Crystal; Symmetry; System; Method; Result
Ru2Si(20-1) slab; C2/m; top layer RuSi, then Ru; r2SCAN; "outward relaxation of surface Si atoms relative to the slab center 0.07 angstrom; outward relaxation of surface Ru atoms relative to the slab center -0.10 angstrom"
Ca2LaCu6(10-10) slab; P6/mmm; top layer CaCu2, then LaCu2; r2SCAN; "outward relaxation of surface Ca atoms relative to the slab center -0.16 angstrom; outward relaxation of surface Cu atoms relative to the slab center -0.07 angstrom"